Calculated properties

W(110) surface covered by half a monolayer of oxygen on triply coordinated sites in a (2×1) pattern, (cyclopentadienyl)tris(dimethylamido)hafnium adsorbed, lateral cell area: 1.13 nm² | r2SCAN+rVV10 (remark: crowded by its periodic images) | shortest Hf–W distance between the molecule and the surface (Hf in the molecule, W in the surface): 3.27 Å